DFT results

Compound	Symmetry	System	measured	Functional	Remark	Result
rocksalt HgS	Fm-3m, No. 225	-	HgS (cinnabar, P3121): transverse speed of sound 1.27 km/s	revPBE	-	density of states within about 0.2 eV of the Fermi energy 0.398 states/eV per atom; Fermi-surface average of vF 4.722 10⁵ m/s; shear modulus (VRH average) 22.82 GPa; modulus of elasticity (Hill average) 62.41 GPa; C44 21.44 GPa; transverse acoustic velocity vT in polycrystalline form 1.592 km/s
PdCoOS	R3m	-1% biaxial strain in the (11-20) plane	-	DFT-PBEsol	doubtful	density of states within about 0.2 eV of the Fermi energy 0.372 states/eV per atom
monoclinic Ta2TiVC4	C2/m, No. 12	-1% uniaxial strain along [010]	-	DFT-PBEsol	-	density of states within about 0.2 eV of the Fermi energy 0.406 states/eV per atom; energy relative to the unstrained structure 1.673 meV atom⁻¹; uniaxial stress (+ tensile, − compressive) -5.178 GPa
cubic perovskite KFeF3	-	-	ordered moment 4.4 μB (perovskite, for Fe, neutron diffraction)	DFT-PBEsol	-	density of states within about 0.2 eV of the Fermi energy 0.754 states/eV per atom; spin polarization near the Fermi level -100 %; maximum atom-resolved spin moment 3.553 μ_B